formula & case & theory & remark & normal kinetic energy of the F atom at 6.73 fs [eV] & normal kinetic energy of the F atom at 14.03 fs [eV] & normal kinetic energy of the F atom at 20.78 fs [eV] & normal kinetic energy of the F atom at 29.66 fs [eV] & normal kinetic energy of the F atom at 40.16 fs [eV] & normal kinetic energy of the F atom at 50.66 fs [eV] \\
\hline
initially bare amorphous InGaZnO4, then with 3.4 HF per nm² added & recoil ejection of F from the surface, 6.529 eV F recoil perpendicular to and away from the surface, site 0.90 Å below the outermost atom, 1 F–In surface bond, cell area 1.16 nm², 0 K, one run & r2SCAN molecular dynamics & the fragment may still share charge with the slab where its flight was stopped; a learned potential made the glass & 5.86 & 4.66 & 3.73 & 2.85 & 2.22 & 1.86 \\